Formula, Symmetry, System, Theory, Result
Sc6RhTe2, P31m, "neutral antisite Sc on the Te sublattice, 27-atom cell", mBEEF, density of states within about 0.4 eV of the Fermi level 0.937 states/eV per atom
YCuO3, Pbcm, "Hg substituting for Cu, 1 in 8", HSE06 hybrid DFT, lattice constant a 3.752 Å; lattice constant b 12.32 Å; lattice constant c 5.308 Å; mean distance from the doped site to its 4 nearest neighbours 2.078 Å; change in volume per atom 1.968 %
beryllium diphosphide, C2/c, "Sb substituting for P (site 2 of 5), 3.12% Sb", HSE06 hybrid DFT, lattice constant a 10.07 Å; lattice constant b 10.07 Å; lattice constant c 7.945 Å; mean distance from the doped site to its 4 nearest neighbours 2.416 Å; change in volume per atom 1.723 %
InCr4CoSe8, F-43m, "neutral Co-on-Cr antisite, 28-atom cell, from the pure elements", DFT (PBEsol), formation energy 0.63 eV
ZrPtCuAl, F-43m, "neutral Cu vacancy defect, 32-atom cell, from the pure elements", DFT (PBEsol), formation energy 0.17 eV
Ru4Cu3Al7, P4/mmm, "Ga substituting for Al (site 3 of 4), 14.3% Ga", HSE12s, density of states within about 0.4 eV of the Fermi level 0.227 states/eV per atom
ZrGeO4, I41/a, -, DFT-LDA, theoretical smallest direct gap 3.958 eV
Hf2Sn2PtSe10, Cm, "two-dimensional structure, 1 layer", HISS+SOC, electron affinity 4.76 eV